At the r²SCAN+rVV10 level, cadmium silicon phosphide(101) surface [No. 122] (remark: perhaps lowered by a distortion) shows a surface energy γ of 1.11 J/m2.
According to r²SCAN+D4, LaBiO2I2(103) surface [No. 99] has a surface energy γ of 0.47 J/m2.
At the r²SCAN+U level, ZnMnTi2O6(0001) surface [No. 146] shows a surface energy γ of 0.81 J/m2.
At the r2SCAN level, Cu8In(411) surface [No. 139] shows a surface energy γ of 1.41 J/m2.
At the r2SCAN level, ordered Ge0.25Si0.75O2(010) surface [No. 71] shows a surface energy γ of 1.25 J/m2.
According to r²SCAN+rVV10, the (210) surface of dimorphite (As4S3) [Pnma] has a surface energy γ of 0.16 J/m2.
According to r²SCAN+rVV10, In5Bi2Te(100) surface [No. 140] has a surface energy γ of 0.45 J/m2.
According to r2SCAN, LaAg8Al4(100) surface [No. 139] has a surface energy γ of 1.09 J/m2.